DFT results

1. M'-type DyTaO4: r²SCAN electron density-of-states effective mass 3.0 m0, Nc at 300 K 1.3e+20 per cm³, spacing of the two lowest CBs 0.12 eV, mh* 2.2 m0, valence-band density-of-states effective mass 2.3 m0, hole effective density of states (Nv) at 300 K 8.8e+19 per cm³
2. PbSnI4 (space group C2/m): r2SCAN+rVV10 shifted to the HSE06 gap index of refraction for 589 nm light polarized perpendicular to the bc-plane 2.74, refractive index nc at 589 nm 2.82, refractive index nb at 589 nm 2.82